Calculated properties

Calculations on CaNiGeSi2 (space group I4mm, no. 107) with MS2 yield a heat of formation of -0.35 eV per atom.

Calculations on Sr2Mn4PbGe3 (space group Amm2) with DFT (LDA) (remark: doubtful: it includes the strain energy of another functional's geometry) yield a heat of formation of -0.13 eV per atom.

With PET-MAD-S 1.6 (machine-learned potential), we obtain for In4P3Sb (space group Amm2, no. 38) a heat of formation of -0.29 eV per atom.

With SOGGA, we obtain for TiTa2Ru5Al2 (space group P4/mmm) a heat of formation of -0.61 eV per atom.

With DFT (LDA), we obtain for Ca2Zr3O8 (space group C2/m, no. 12) a heat of formation of -3.70 eV per atom.

With DFT (r2SCAN), we obtain for Ca5MgSSe5 (space group Cm, no. 8) a heat of formation of -2.18 eV per atom.

Calculations on BaAg2Sn (space group R-3m, no. 166) with r2SCAN+SOC yield a heat of formation of -0.36 eV per atom.

With DFT-PBEsol, we obtain for Y2Pd2O5 (space group P4_2/m, no. 84) a heat of formation of -2.26 eV per atom.

With MACE-MPA-0 (machine-learned potential), we obtain for CaNiAg (space group Imma, no. 74) a heat of formation of -0.17 eV per atom.

Calculations on BaMgO2 (space group P3_121, no. 152) with DFT-PBEsol yield a heat of formation of -2.63 eV per atom.

Experimentally, NaBF4 (Cmcm) has a formation enthalpy of -1844 kJ/mol, or -3.185 eV/atom. Calculations on ferruccite (NaBF4) (space group Cmcm, no. 63) with DFT (r2SCAN) yield a heat of formation of -3.18 eV per atom.

With MS0, we obtain for Rb3AgBr2 (space group I4/mmm, no. 139) a heat of formation of -1.24 eV per atom.

Calculations on Mg4Pd6SbAs (space group C2/m, no. 12) with r2SCAN+SOC (remark: doubtful: it includes the strain energy of another functional's geometry) yield a heat of formation of -0.61 eV per atom.

With RPA@r2SCAN, we obtain for SnGe3Si2N8 (space group R-3m, no. 166) a heat of formation of -0.21 eV per atom.

With MACE-MPA-0 (machine-learned potential), we obtain for TaAuZn2 (space group Fm-3m, no. 225) a heat of formation of 0.18 eV per atom.

With DFT-PBEsol, we obtain for Rb2Zn2OSe2 (space group C2/m, no. 12) a heat of formation of -1.12 eV per atom.